DFT results

crystal & space group & system & theory & computed VBM–CBM gap [eV] & measured \\
\hline
manganese germanide (Mn3Ge) & Pm-3m & ε_[001] = -3%, uniaxial & PBEsol+DMFT & 0.00 & unstrained Mn3Ge (phase not stated): band gap = 0 eV (a metal, no gap) \\
yttrium scandium indium nitride (YSc2InN) & P4/mmm & - & r2SCAN+rVV10 & 0.00 & - \\
LaAgSbF & P4/nmm & on the lattice of LaAgAsF & r²SCAN & 0.00 & - \\
intermetallic NbCr4Al3 & P4/mmm & - & HSE06 & 0.00 & - \\
Cd3SSe6Zn4 & Cm & ε_[010] = -0.75%, uniaxial & HSE06 & 1.89 & - \\
intermetallic Ba2CdBi2 & Cmc2_1 & at the lattice parameters of Ba2MgBi2 & HSE06 & 0.45 & - \\
titanium gallium nitride (Ti6GaN) & R-3 & - & HSE06 & 0.00 & - \\
copper gallium manganese selenide (CuGa4MnSe8) & R3m & - & PBEsol & 0.00 & - \\
GeMgSe3Zn & P3m1 & at the lattice parameters of MgSnZnSe3 & HSE06 & 0.70 & - \\
lead tin cadmium telluride (Pb3Sn2CdTe6) & C2/m & - & HSE06 & 0.41 & - \\
intermetallic Pt2Ni3TiAl6 & Amm2 & - & r²SCAN & 0.00 & - \\
Sc5GeSeS4 & C2/m & +1.2% biaxial strain in the (010) plane & PBEsol & 0.00 & - \\
FeTeCl7 & P1 & - & TPSSh & 2.51 & - \\
Ba3In2O5Se & P4/mmm & - & EV93 & 0.98 & - \\
intermetallic La2Y2PtCu3 & Cm & - & HSE06 & 0.00 & - \\
Hg3SSe2 & P3m1 & +2% [0001] uniaxial strain, lateral dimensions fixed & HSE06 & 0.00 & - \\